Calculations on a surface Hf atom (bonded to 6 O, and to O of the adsorbate; 0.9 Å below the adsorbate-free surface's top heavy atom; one of 3 alike) beside reacted dicobalt hexacarbonyl tert-butylacetylene (rearranged) on bare monoclinic HfO2(-111) (coverage 0.76 per nm²) with r2SCAN ΔSCF on r2SCAN+rVV10 geometries (remark: its lab check passed, but had no case like this; other products may be lower; less sure, as electrons probably drifted into a level that the hole pulls down; less sure for a transition metal in a compound) yield a ΔBE(Hf 4f7/2) vs. the substrate peak of 0.15 eV and a final-state contribution to the Hf 4f7/2 core-level shift relative to the substrate peak of 0.05 eV.